Calculated properties

* K3Sr3Zn in #44: r2SCAN meta-GGA D_calc 1.84 g/cc, energy above the convex hull of competing phases 146 meV/atom, density of states at the Fermi level 0.98 per eV per atom
* Ba2S3 in #14: r2SCAN meta-GGA D_calc 4.00 g/cc, energy above the convex hull of competing phases 49 meV/atom, E_coh 4.51 eV per atom; vs measured: Ba2S3 (I41md): density 4.13 g/cm³ (single crystal, X-ray density, X-ray diffraction)